Task: estimate the SCAN+rVV10 result for a (110)-oriented AgPtLa2Mg4 surface (No. 38) (9.7 Å film).
Answer: density of states within about 0.2 eV of the Fermi level 0.711 states/eV per atom

Task: estimate the HISS result for a neutral Ru vacancy (VRu) (14-fold site) in Al2NiRu4Ti (No. 166) (32-atom cell).
Answer: density of states within about 0.4 eV of the Fermi level 0.370 states/eV per atom

Q: What does PBEsol give for Ti8CoIr7Rh8 (P2)?
A: The density of states within about 0.4 eV of the Fermi level is 0.717 states/eV per atom and the energy of mixing from TiIrRh and TiCoRh in the P2/c structure is 2.921 meV/atom.

Task: estimate the N12 result for the (100) surface of Y2RhSi2 (P4/mbm) (13.0 Å film).
Answer: work function 3.10 eV

Task: estimate the vdW-DF-cx result for a neutral Hf-on-Sc antisite (HfSc) (next to 12 Al and 4 Sc) in Al8HfSc3 (No. 8) (36-atom cell, from the pure elements) (remark: doubtful: it includes the strain energy of another functional's geometry).
Answer: defect formation energy 0.23 eV

Task: estimate the r2SCAN result for AlRu2W (No. 123).
Answer: density of states within about 0.2 eV of the Fermi level 0.524 states/eV per atom and mean Fermi velocity 5.173 10⁵ m/s

Task: estimate the SCAN+rVV10 result for a neutral Sn-on-Pt antisite (SnPt) (site 4 of 4) in Sn2ZnPt9 (No. 123) (24-atom cell).
Answer: density of states within about 0.4 eV of the Fermi level 0.299 states/eV per atom

Task: estimate the PBEsol result for a neutral Nb-on-W antisite (NbW) in Mo5W2Nb (No. 139) (32-atom cell, from the pure elements).
Answer: defect formation energy -0.31 eV

Q: What does rVV10 give for FeK2O6I (No. 225) (remark: not the ground state)?
A: The largest spin moment on one atom is 3.894 μB.

Q: What does HSE06 give for a substitutional Pb impurity at the Ge site (PbGe) in CaGeO3 perovskite (No. 62) (1 in 8)?
A: The computed widest gap near the Fermi level is 3.442 eV and the computed gap between filled and empty levels is 3.442 eV.

Q: What does r2SCAN give for Sr substituting for Ca in Ca2NI (P63/mmc) (1 in 16)?
A: The lattice constant a is 3.818 Å, the lattice constant c is 14.60 Å, the mean distance from the doped site to its 3 nearest neighbours is 2.611 Å and the change in volume per atom is 1.281 %.

Task: estimate the PBEsol result for ZrMnPt2 (I4/mmm).
Answer: density of states within about 0.2 eV of the Fermi level 0.689 states/eV per atom, mean Fermi velocity 4.107 10⁵ m/s, spin polarisation near the Fermi level -49.18 %, shear modulus (Hill average) 81.78 GPa, Young's modulus (Hill average) 215.0 GPa and elastic constant C11 246.0 GPa

Q: What does MACE-MPA-0 (machine-learned potential) give for Al2Ru (No. 70)?
A: The energy of formation is -0.67 eV per atom.

Q: What does r2SCAN+SOC give for a substitutional In impurity at the Pd site (InPd) (4-fold site) in Al4AgPd3Y2 (No. 21) (1 in 9) (remark: doubtful: it includes the strain energy of another functional's geometry)?
A: The substitution energy is 0.81 eV.

Q: What does PBEsol give for the (100) surface of SrZn2GeSi (I4mm) (8.7 Å film)?
A: The work function is 3.48 eV.

Q: What does PBEsol give for a substitutional Sn impurity at the Co site (SnCo) in CuCo3S8 (No. 148) (1 in 6)?
A: The lattice constant a is 7.931 Å, the lattice constant c is 9.694 Å, the mean distance from the doped site to its 6 nearest neighbours is 2.575 Å and the change in volume per atom is 8.078 %.